- a-In–Ga–Zn–O with cation ratio In:Ga:Zn = 3:1:1, O atom (neighbours Ga at 1.83 Å (which has 4 O), Ga at 2.06 Å (5 O), In at 2.07 Å (5 O)), undefected host, quenched structure no. 3, broadening width 1 eV, energies corrected to reproduce the experimental peak in ZnO: LAK with a full core hole on r²SCAN geometries (remark: such values missed their lab check; a learned potential made the glass) E_onset (O K-edge, σ = 0.25 Mb) 531.55 eV, centre of gravity of the oxygen K-edge X-ray absorption spectrum over 528–548 eV 538.62 eV, O K-edge XAS peak position (1st of 3 peaks) 534.7 eV, photon energy of O K-edge absorption peak 2 of 3 539.9 eV, photon energy at the 3rd of 3 O K-edge absorption maxima 544.2 eV
- monoclinic IGZO in P2/m, Zn(Ga)–Mg(Zn), Ga and Zn ordered in rows, charge 0, spin 1/2, about C1 symmetry, nucleus: O with 1 Ga at 1.89 Å, 2 Zn at 1.99 Å and 1 Mg at 2.10 Å, 2.81 Å from the atom with the most spin: r²SCAN on HSE06 geometries (remark: in a test radical the isotropic part was over 25% off the all-electron value) isotropic ¹⁷O hyperfine constant A_iso -4.10 MHz, ¹⁷O axial hyperfine parameter b with A∥ = a + 2b -5.50 MHz
- monoclinic hafnium oxide, V(O)–Ti(Hf), charge +1, spin 1/2, on the O site with 3 Hf at a mean 2.08 Å, about C1 symmetry, nucleus: Ti with 6 O at 1.96 to 2.28 Å, part of the defect and with the most spin: r²SCAN on HSE06 geometries (remark: not checked against measurements) ⁴⁷Ti QCC -31.6 MHz
- amorphous SiO2 with 1.4 free OH per nm², etch step (*O)3SiF + HCl(g) → (*O)2SiClF + *OH (HCl breaking the Si-O back bond), at the Si that starts bonded to F at 1.58, O at 1.63, O at 1.63 and O at 1.65 Å, whose 1.65 Å bond breaks, 1.45 nm² cell: r²SCAN+rVV10 (remark: one patch of a glass that a learned potential made; one site of one small amorphous model; other bonds change too; the surface is metastable, as it has a lower form) newly formed Si–Cl bond distance in the product state 2.03 Å, newly formed O–H bond distance in the product state 0.96 Å
- Mo3Al in Pm-3n, 0.2 at.% excess Al: r²SCAN + transition-state theory with r²SCAN vibrations (remark: this method missed its lab check on diffusion in compounds; a lower path may exist) local Arrhenius slope at 300 °C, as an activation energy, of the net-transport (not tracer) diffusivity of Al 5.60 eV, log10 of the mass-transport (non-tracer) diffusion coefficient of Al in cm²/s at 100 °C -77.8, log10 of the mass-transport (non-tracer) diffusion coefficient of Al in cm²/s at 300 °C -51.4, log10 of the mass-transport (non-tracer) diffusion coefficient of Al in cm²/s at 400 °C -44.1, Arrhenius prefactor of the net-transport (non-tracer) diffusivity of Al 0.007 cm²/s, activation volume for net-transport (non-tracer) diffusion of Al 0.91 atomic volumes
- a-GaZnO (Ga:Zn = 5:1), O atom (bonded to 3 Ga; to 4 Ga without the defect; 2.28 Å from the defect) at an O vacancy (charge 0; the missing O was bonded to 3 Ga; nearest metals Ga at 1.5 Å, Ga at 1.9 Å, Ga at 2.5 Å, Ga at 3.1 Å and Ga at 3.5 Å): DFT (r2SCAN) (remark: not checked against measurements; a learned potential made the glass; with the core hole its sign may differ) O 1s binding energy shift without final-state effects, relative to the O average in the defect-free film 0.17 eV, defect-induced initial-state shift in the O 1s binding energy of the same atom -0.10 eV
- the reaction Zn(dmap)* → Zn* + dmap* on Cu(111), dmap: 1-dimethylamino-2-propoxide: harmonic transition-state theory on rev-vdW-DF2 (remark: this method missed its lab check on barriers) log10 k_f(200 °C) in s⁻¹ 5.2, log10 k_f(300 °C) in s⁻¹ 6.5, log10 k_f(400 °C) in s⁻¹ 7.4, log10(k_rev/s⁻¹) at 300 °C, per site at unit coverages 9.5
- diffusion of subsurface H toward the Al/Ir-terminated IrAl(110) surface, H coverage 2.0 atoms/nm², from the most stable site at 2.15–4.3 Å depth to the most stable subsurface site up to 2.15 Å deep, tunneling neglected: RPBE + harmonic transition-state theory on rescaled rev-vdW-DF2 geometries and vibrations (remark: not checked against measurements) common logarithm of the first-order rate constant (s⁻¹) at 200 °C 9.7, common logarithm of the first-order rate constant (s⁻¹) at 300 °C 10.3, common logarithm of the first-order rate constant (s⁻¹) at 400 °C 10.7